Calculated properties

At the CCSD(T)//ωB97X-D3(BJ) level, the gas-phase ion-pair formation e⁻ + BH2Ph → BHPh⁺ + H⁻ + e⁻ (remark: not checked against measurements) shows a thermochemical threshold at 0 K of 10.29 eV.
At the PBE0-D3(BJ)//ωB97X-D3(BJ) level, gas-phase negative ion formation via e⁻ + SiH2(CF3) → SiH(CF3) + H⁻ (remark: not checked against measurements) shows a thermochemical threshold at 0 K of 2.34 eV.
According to B2GP-PLYP-D3(BJ)//ωB97X-D3(BJ), gas-phase negative ion formation via e⁻ + SiFClI2 → SiClI2 + F⁻ (remark: not checked against measurements) has a thermochemical threshold at 0 K of 2.85 eV.
According to CCSD(T)//ωB97X-D3(BJ), the gas-phase dissociative ionization e⁻ + SiHCl2I → SiCl2I + H⁺ + 2 e⁻ (remark: not checked against measurements) has a thermochemical threshold at 0 K of 17.39 eV.
According to r²SCAN-D4//ωB97X-D3(BJ), the gas-phase dissociative electron attachment e⁻ + GeCl4(NHMe2) → GeCl3(NHMe2) + Cl⁻ (remark: not checked against measurements) has a thermochemical threshold at 0 K of -0.40 eV.
According to r²SCAN-D4//ωB97X-D3(BJ), the gas-phase dissociative ionization e⁻ + RuH2Cl2 → RuH2Cl⁺ (rearranged) + Cl + 2 e⁻ (remark: not checked against measurements; a ground state's spin is unsure) has a thermochemical threshold at 0 K of 12.33 eV.
According to r²SCAN-D4//ωB97X-D3(BJ), the gas-phase dissociative ionization e⁻ + InMe(OH2) → InMe⁺ + H2O + 2 e⁻ (remark: not checked against measurements) has a thermochemical threshold at 0 K of 7.52 eV.
According to r²SCAN-D4//ωB97X-D3(BJ), the MgH⁺ + OH⁻ channel in the electron-impact ion-pair dissociation of gas-phase MgH(OH) (remark: not checked against measurements) has a thermochemical threshold at 0 K of 10.02 eV.
At the r²SCAN-D4//ωB97X-D3(BJ) level, the WCl3 + O⁺ + 2e⁻ channel in the electron ionization of gas-phase WOCl3 (remark: not checked against measurements) shows a thermochemical threshold at 0 K of 20.93 eV.
According to CCSD(T)//ωB97X-D3(BJ), the reaction In(PH3)(g) + e⁻ → In⁻(g) + PH3(g) (remark: not checked against measurements; an atom's spin-orbit lowering may be too small) has a thermochemical threshold at 0 K of -0.27 eV.
At the ωB97M-V//ωB97X-D3(BJ) level, gas-phase negative ion formation via e⁻ + C2F3I → CF2CI + F⁻ (parent molecule: trifluoroiodoethylene) (remark: not checked against measurements) shows a thermochemical threshold at 0 K of 1.63 eV.
According to r²SCAN-D4//ωB97X-D3(BJ), the gas-phase dissociative electron attachment e⁻ + B(vinyl) → B + C2H3⁻ (remark: not checked against measurements) has a thermochemical threshold at 0 K of 3.56 eV.